DFT results

clean Ge(001)-2×1, strained by −3.0% in its plane, neutral Sn atom on Ge's site, 1.20 nm² cell
functional: RPBE//r²SCAN+rVV10
remark: r2SCAN+rVV10 missed its lab check
E(top layer) − E(layer 9): -0.63 eV
ΔE<sub>seg</sub> (L9 → L2), <0 favourable: -0.30 eV
E<sub>seg</sub>(9→3), inter-row site, negative = favourable: -0.23 eV
E<sub>seg</sub>(9→4), inter-row site, negative = favourable: -0.11 eV
energy of the atom in the sixth layer relative to the ninth layer: -0.06 eV

clean Si(001)-2×1, strained by −3.0% in its plane, neutral Te atom on Si's site, 2.22 nm² cell
functional: HSE06-D3(BJ)//r²SCAN+rVV10
remark: r2SCAN+rVV10 missed its lab check; includes a rearrangement of the surface; its electronic state is in doubt; may include the trapping of the dopant's carrier
E(top layer) − E(layer 9): -3.75 eV
E<sub>seg</sub>(9→3), site below a dimer row, negative = favourable: -1.22 eV
segregation energy from layer 9 to layer 4 (beneath a dimer row), negative if favorable: -1.10 eV

(2×1) phase of Cl-covered Ge(001), neutral N atom on Ge's site, 1.28 nm² cell
functional: rev-vdW-DF2//r²SCAN+rVV10
remark: r2SCAN+rVV10 missed its lab check
E(top layer) − E(layer 9): 0.69 eV
E<sub>seg</sub>(9→3), site below a dimer row, negative = favourable: -0.42 eV
segregation energy from layer 9 to layer 4 (beneath a dimer row), negative if favorable: -0.31 eV
energy of the atom in the sixth layer relative to the ninth layer: -0.05 eV
E<sub>seg</sub> (layer 9 → layer 1), with that site's Cl released as ½ Cl<sub>2</sub>(g), negative if favorable: 0.33 eV